First-principles data

Crystal, Symmetry, Case, Method, Remark, Surface energy [J/m2]
MoMnFeAl, F-43m, "(110) surface, 4.1 Å film", PBEsol+SOC, -, 2.69
O1 Sc3 Sn1, P4/mbm, "(101) facet, 12.7 Å thick layer", BEEF-vdW, doubtful: it includes the strain energy of another functional's geometry, 1.19
Ca5As4P4, C2/m, "(010) surface, 12.1 Å film", PET-OMAD-S (machine-learned potential), -, 0.57
Si3C2Ge, Pmn21, "(100) surface, 6.2 Å film", r2SCAN, -, 1.68
LaYIrGa, Amm2, "(010) surface, 8.3 Å film", HSE06, doubtful: it includes the strain energy of another functional's geometry, 0.90
Cs2 H6 Si1, P3̄m1, "(112̄0) facet, 8.6 Å thick layer", PBEsol, -, 0.34
Cl5 Cs2 Mo1 O1, I4mm, "(100) facet, 3.6 Å thick layer", HSE06, -, 0.11
C1 Mo1 V1, P3m1, "(112̄0) facet, 7.4 Å thick layer", r2SCAN, -, 3.50
C4 Cr1 Hf2 Ti1, C2/m, "(010) facet, 7.8 Å thick layer", HSE06, doubtful: it includes the strain energy of another functional's geometry, 3.49
NbWMo, C2/m, "(001) surface, 9.0 Å film", r2SCAN, -, 3.21
Al2 H2 Sr1, P3̄m1, "(112̄0) facet, 11.3 Å thick layer", PET-MAD-S 1.6 (machine-learned potential), -, 1.03
NiAu3, P4/mmm, "(110) surface, 10.2 Å film", r2SCAN, -, 1.29